First-principles data

DFT-r2SCAN predicts that a Zn atom (bonded to 4 O at 1.89 to 2.15 Å) in amorphous oxide of Ga and Zn in the atomic ratio 1:2 (defect-free, melt-quenched sample 7) (remark: such values missed their lab check; a learned potential made the glass) has a ⁶⁷Zn quadrupolar coupling constant C_Q of 27.1 MHz and a quadrupole asymmetry parameter η of 0.73. HSE06 on r²SCAN geometries predicts that a Zn atom (neighbours O at 1.90, 1.90 and 2.00 Å; H at 1.63 Å; nearest metal Zn at 2.82 Å; 1.63 Å from the defect) at interstitial H (charge -1; as H on metal; nearest metals Zn at 1.6 Å, Zn at 1.7 Å, Zn at 2.8 Å, Zn at 2.8 Å and Ga at 2.9 Å) in amorphous In-Ga-Zn oxide (In:Ga:Zn = 1:3:6) (remark: such values missed their lab check; a learned potential made the glass; usually not the lowest form at this charge; includes a lasting rearrangement of the glass) has a ⁶⁷Zn quadrupolar coupling constant C_Q of 8.7 MHz and a quadrupole asymmetry parameter η of 0.77. HSE06 on r²SCAN geometries gives a Zn atom (bonded to 4 O at 1.96 to 2.17 Å) in amorphous 1:2:1 indium-gallium-zinc oxide (defect-free, melt-quenched sample 5) (remark: such values missed their lab check; a learned potential made the glass) a ⁶⁷Zn quadrupolar coupling constant C_Q of -21.8 MHz. DFT-r2SCAN gives a Zn atom (neighbours O at 1.88, 1.92, 2.00 and 2.06 Å; nearest metal Zn at 3.00 Å; 3.07 Å from the defect) at interstitial H (charge +1; as a hydroxyl; nearest metals Zn at 2.3 Å, Ga at 2.5 Å, Zn at 2.5 Å, In at 2.7 Å and Ga at 2.9 Å) in amorphous 2:1:2 indium-gallium-zinc oxide (remark: such values missed their lab check; a learned potential made the glass) a ⁶⁷Zn quadrupolar coupling constant C_Q of -24.4 MHz and a quadrupole asymmetry parameter η of 0.69.